{"formula": "amorphous oxide of Ga and Zn in the atomic ratio 1:2", "case": "O atom (bonded to 1 Ga and 2 Zn; 3.62 Å from the defect) at an O vacancy (charge +2; the missing O was bonded to 1 Ga and 2 Zn; nearest metals Zn at 2.1 Å, Zn at 2.1 Å, Ga at 2.5 Å, Zn at 2.9 Å and Zn at 3.3 Å)", "xc": "r2SCAN meta-GGA", "remark": "not checked against measurements; a learned potential made the glass; includes a lasting rearrangement of the glass; without the cell's charged background, about 0.2 eV higher per unit of positive charge; with the core hole its sign may differ", "initial-state O 1s binding energy relative to the average for oxygen in the defect-free film [eV]": 0.44, "initial-state O 1s core-level shift (CLS) from the same atom's binding energy in the pristine structure [eV]": 0.90}
{"formula": "amorphous SiO2 surface with 1.4 free OH/nm²", "case": "etch step (*O)3SiF + HF(g) → (*O)2SiF2 + *OH (HF breaking the Si-O back bond, with a neighbouring group of the surface as the proton's relay), fourfold-coordinated Si, initially 1.58 Å from F and 1.63/1.63/1.65 Å from its O neighbors, 1.63 Å bond dissociates, 1.45 nm² simulation cell", "xc": "HSE06-D3(BJ)//r2SCAN+rVV10 with a ωB97M-V cluster correction", "remark": "not checked against measurements; one patch of a glass that a learned potential made; one site of one small amorphous model; the surface is metastable, as it has a lower form", "energy change on adsorption of the intact reactant (negative if bound) [eV]": -0.55}
{"formula": "Al", "sg": "#225", "case": "Br at a vacancy trap site, Br at a site neighboring 12 Al", "xc": "r2SCAN meta-GGA", "smallest ħω of the three localized Br modes in a rigid host lattice [meV]": 10, "energy quantum of the second-highest of the three localised bromine vibrations with the host held fixed [meV]": 10, "ħω_max of the three Br modes (fixed host) [meV]": 10}
{"formula": "Ir1 O2", "sg": "#136", "case": "phosphorus interstitial migration", "xc": "r2SCAN meta-GGA", "remark": "not checked against measurements; reaching this path from the most stable site may cost more", "migration energy Em along [001] excluding zero-point energy [eV]": 2.45, "[001] migration barrier ΔE_mig including zero-point vibrational energy (ZPVE) [eV]": 2.37}
{"formula": "clean InN(10-10) surface", "case": "reaction N2H4(g) → N2H3* + H* (dissociative adsorption; N2H3 goes to the In atom and H to the N atom) at two bonded surface atoms (bare In and bare N), surface supercell of 1.61 nm²", "xc": "r2SCAN+rVV10", "zero-point vibrational contribution to the activation energy out of the adsorbed precursor state [eV]": -0.12, "ZPE correction to the transition state energy, referenced to the separated reactants [eV]": -0.05, "zero-point energy correction to the adsorption energy before reaction [eV]": 0.06, "change in zero-point energy from the separated reactants to the product [eV]": 0.05}
{"formula": "Al1 N1", "case": "(Ti_Al–Y_Al) defect complex, charge -1, spin 1, about Cs symmetry, nucleus: Al with 4 N at 1.85 to 1.92 Å, 2.87 Å from the atom with the most spin, mean of 2 alike", "xc": "DD-PBE0 on HSE06 geometries", "quadrupole coupling constant CQ(²⁷Al) [MHz]": 1.87, "Voronoi spin population of the atom [electrons]": 0.020}
{"formula": "one Se atom on free-standing monolayer h-BN with a four-atom hole (one N and its three neighbours) whose 6 rim atoms are replaced by O", "xc": "r2SCAN+rVV10", "remark": "not checked against measurements", "further energy gain over its best ordinary site (at a site away from the opening, at coarser settings) [eV]": 0.21}
{"formula": "HfN", "sg": "Fm-3m", "case": "Ir on Hf's site, rich limits set by the pure elements or spontaneous vacancies, ignoring other compounds", "xc": "RPBE on r2SCAN geometries", "remark": "not checked against measurements", "solution energy of Ir under Hf-rich conditions, relative to bulk Ir [eV]": 4.10, "solution energy of Ir under N-rich conditions, relative to bulk Ir [eV]": 3.33}